Calculated properties

We ran r2SCAN+rVV10 on ZrO$_2$:(Sc,V) in the polar Pca2₁ phase, on 6.25% and 6.25% of cation sites respectively (no applied stress, one quasirandom Zr$_{28}$Sc$_2$V$_2$O$_{64}$ supercell, single-domain homogeneous reversal, Pbcm-mediated, O crossing from one side of the cation planes to the other) and found that its volume per cation site at the transition state is 32.63 Å³ and its calculated bandgap energy (at the transition state) is 2.16 eV. When rock salt Al0.75Sc0.25N with C on 2.08% of the anion sites and O on 2.08% of the anion sites (0 GPa, Al$_{36}$Sc$_{12}$CN$_{46}$O quasirandom supercell, single configuration) is calculated with r2SCAN+rVV10, the cell volume per cation is 18.19 Å³. When Sc-doped antipolar orthorhombic Pbca HfO$_2$ with 12.5% Sc on the cation sites and 3.12% charge-compensating O vacancies on the O sites (on a (001) polar-phase template at +2% epitaxial strain, in its own energetically favored orientation, one Hf$_{28}$Sc$_4$O$_{62}$ quasirandom configuration) is calculated with r2SCAN+rVV10, the cell volume per cation is 33.59 Å³ and the mean in-plane stress (tensile positive) is 6.5 GPa. When lutetium-doped HfO$_2$ in the polar Pca2_1 phase, Lu on 6.25% of cation sites with compensating V_O on 1.56% of O sites ((111) layer, -2% biaxial strain, one quasi-random Hf$_{30}$Lu$_2$O$_{63}$ structure, lowest polarization-inversion path found with no constraint on the path, 32 formula units) is calculated with r2SCAN+rVV10, the volume per cation site at the transition state is 33.16 Å³ and the calculated bandgap energy (at the transition state) is 4.33 eV. When Mg-doped wurtzite ZnS with Mg on 4.17% of cation sites (cell relaxed to zero stress, single Zn$_{46}$Mg$_2$S$_{48}$ SQS, all units switched together via the layered hexagonal phase) is calculated with r2SCAN+rVV10, the volume per cation site at the transition state is 39.15 Å³, the c/a ratio at the saddle point is 1.464 and the calculated bandgap energy (at the transition state) is 1.93 eV. When oxygen-deficient ferroelectric o-phase Hf$_{0.5}$Zr$_{0.5}$O$_2$ (Pca2_1), uncompensated, O-site vacancy fraction 1.56% ((001) layer, 0% biaxial strain, one quasi-random Hf$_{16}$Zr$_{16}$O$_{63}$ structure, lowest polarization-inversion path found with no constraint on the path, 32 formula units) is calculated with r2SCAN+rVV10, the volume per cation site at the transition state is 33.43 Å³ and the calculated bandgap energy (at the transition state) is 1.86 eV. When scandium-doped ZrO$_2$ in the polar Pca2_1 phase, Sc on 12.5% of cation sites with compensating V_O on 3.12% of O sites (on a (001) polar-phase template at 0% epitaxial strain, in its own energetically favored orientation, one Zr$_{28}$Sc$_4$O$_{62}$ quasirandom configuration) is calculated with r2SCAN+rVV10, the cell volume per cation is 33.80 Å³ and the mean in-plane stress (tensile positive) is 0.0 GPa. When polar orthorhombic (Pca21) ZrO2 with Mg on 6.25% of the cation sites and Ta on 12.5% of the cation sites (stress-free, one quasi-random Zr26Ta4Mg2O64 cell) is calculated with r2SCAN+rVV10, the cell volume per cation is 33.39 Å³ and the mean polar displacement of the anions from their fluorite sites is 0.275 Å. When tetragonal (P42/nmc) ZrO2 with Al on 12.5% of the cation sites and compensating vacancies on 3.12% of the O sites, with the dopants clustered on neighbouring sites (stress-free, Zr28Al4O62 cell) is calculated with r2SCAN+rVV10, the cell volume per cation is 33.17 Å³. We ran r2SCAN+rVV10 on wurtzite-type AlN with calcium substituted on 16.7% and zirconium on 16.7% of the cation sites ((0001) film, +2% biaxial strain, Al$_{32}$Ca$_8$Zr$_8$N$_{48}$ SQS cell, homogeneous polarization switching via the h-BN-like structure) and found that its volume per cation site at the transition state is 22.51 Å³, its c/a ratio at the saddle point is 1.356 and its calculated bandgap energy (at the transition state) is 0.94 eV. We ran r2SCAN+rVV10 on layered hexagonal (held flat) Zn0.67Mg0.33O with Li on 8.33% of the cation sites and compensating vacancies on 4.17% of the O sites (stress-free, one quasi-random Zn28Mg16Li4O46 cell) and found that its cell volume per cation is 22.20 Å³ and its lattice constant ratio (c/a) is 1.248. We ran r2SCAN+rVV10 on polar o-Hf$_{0.5}$Zr$_{0.5}$O$_2$ with 12.5% of the cations replaced by Ti (on a (001) polar-phase template at -2% epitaxial strain, in its own energetically favored orientation, one Hf$_{14}$Zr$_{14}$Ti$_4$O$_{64}$ quasirandom configuration) and found that its cell volume per cation is 33.00 Å³ and its mean in-plane stress (tensile positive) is 0.0 GPa. When planar-constrained hexagonal h-AlN with 4.17% of the cations replaced by Ca and 4.17% by Ge (0 GPa, Al$_{44}$Ca$_2$Ge$_2$N$_{48}$ quasirandom supercell, single configuration) is calculated with r2SCAN+rVV10, the cell volume per cation is 19.95 Å³ and the lattice constant ratio (c/a) is 1.262. We ran r2SCAN+rVV10 on wurtzite ZnO with Cd on 8.33% of the cation sites ((0001) film at 0% biaxial strain, one quasi-random Zn44Cd4O48 cell, uniform polarization reversal through the layered hexagonal structure) and found that its volume per cation site at the transition state is 22.36 Å³, its c/a ratio at the saddle point is 1.495 and its calculated bandgap energy (at the transition state) is 1.23 eV. When Nd-substituted AlN in the layered hexagonal phase, kept flat, with Nd at 4.17% cation-site occupancy (0 GPa, Al$_{46}$Nd$_2$N$_{48}$ quasirandom supercell, single configuration) is calculated with r2SCAN+rVV10, the cell volume per cation is 20.22 Å³ and the lattice constant ratio (c/a) is 1.272. We ran r2SCAN+rVV10 on Li-Ti codoped zincblende GaN with 4.17% and 8.33% of the cations replaced, respectively (0 GPa, Ga$_{42}$Ti$_4$Li$_2$N$_{48}$ quasirandom supercell, single configuration) and found that its cell volume per cation is 22.80 Å³. When wurtzite-type Al$_{0.75}$Sc$_{0.25}$N with calcium substituted on 4.17% and hafnium on 4.17% of the cation sites (cell relaxed to zero stress, single Al$_{32}$Sc$_{12}$Hf$_2$Ca$_2$N$_{48}$ SQS, all units switched together via the layered hexagonal phase) is calculated with r2SCAN+rVV10, the volume per cation site at the transition state is 22.27 Å³, the c/a ratio at the saddle point is 1.286 and the calculated bandgap energy (at the transition state) is 2.18 eV. When La-doped antipolar orthorhombic Pbca HfO$_2$ with 12.5% La on the cation sites and 3.12% charge-compensating O vacancies on the O sites (on a (001) polar-phase template at +2% epitaxial strain, in its own energetically favored orientation, one Hf$_{28}$La$_4$O$_{62}$ quasirandom configuration) is calculated with r2SCAN+rVV10, the cell volume per cation is 34.86 Å³ and the mean in-plane stress (tensile positive) is 5.4 GPa. We ran r2SCAN+rVV10 on polar orthorhombic (Pca21) HfO2 with In on 6.25% of the cation sites and compensating vacancies on 1.56% of the O sites ((001) film at +2% biaxial strain, one quasi-random Hf30In2O63 cell, uniform polarization reversal through the tetragonal structure) (remark: the tetragonal structure is no minimum here, so the path may pass by others) and found that its volume per cation site at the transition state is 34.39 Å³ and its calculated bandgap energy (at the transition state) is 4.15 eV.